ScZrRuAu (P4mm), at the lattice parameters of ScZrRuRh
functional: DFT-HSE06
remark: doubtful
Fermi velocity averaged over the Fermi surface: 5.518 10⁵ m/s

NiCu₂Sn₄ (C2/m), +1% uniaxial deformation along [001]
functional: PBEsol+DMFT
largest long-lived d-shell local moment in the paramagnetic state: 0.018 μ_B
largest equal-time local magnetic moment of any d shell: 0.938 μ_B
ratio of the quasiparticle effective mass to the band mass: 1.055

PtNi₅ (P-6m2)
functional: DFT-PBEsol
remark: without LO-TO splitting
highest Γ-point phonon frequency: 295 cm-1

B₄As₃P (Cm)
functional: DFT-r2SCAN
ρ: 4.715 g/cc
mean nearest-neighbor separation: 2.016 Å
unit-cell edge length a: 12.42 Å
unit-cell parameter b: 3.322 Å
lattice parameter c: 5.755 Å
interaxial angle β in the conventional cell: 117.6 degrees

In3BP2Sb2 (Pmm2)
functional: DFT (LDA)
theoretical E_gap: 0.00 eV

Au₃Ag (Pmm2), at 4.5 gigapascals
functional: r2SCAN-L
density of states N(E) averaged over approximately EF ± 0.2 eV: 0.318 states/eV per atom
Fermi velocity averaged over the Fermi surface: 10.87 10⁵ m/s

KGaSiS4 (I-4)
functional: DFT-HSE06
remark: without LO-TO splitting
highest Γ-point phonon frequency: 514 cm-1

TiHfSSe₃ (P3m1)
functional: r2SCAN+rVV10
lowest zone-center optical phonon frequency (negative if imaginary): 25.00 cm-1

SrAu₂Cd (R-3m), at the lattice parameters of SrAu₂In
functional: DFT-PBEsol
e-ph resistivity at 300 K (I ∥ ab): 8.689 uOhm cm
phonon contribution to the c-axis resistivity at 300 K: 30.58 uOhm cm
electron-phonon coupling constant λ: 0.370
300 K electron mean free path: 12.19 nm

Pd₆InSn (Fm-3m)
functional: DFT-PBEsol
volume per atom: 15.7 Å³ per atom

Au₆Sn₂BiSb₃ (Amm2)
functional: DFT-r2SCAN
ρ: 11.68 g/cc
mean nearest-neighbor separation: 2.815 Å
unit-cell edge length a: 5.727 Å
unit-cell parameter b: 5.724 Å
lattice parameter c: 17.30 Å
average nearest-neighbor distance around Sb (CN = 6): 2.855 Å

La₄Cu₃Ge (Pmm2), under biaxial strain of +0.8% in the (001) plane
functional: MS-B86bl
density of states N(E) averaged over approximately EF ± 0.2 eV: 1.064 states/eV per atom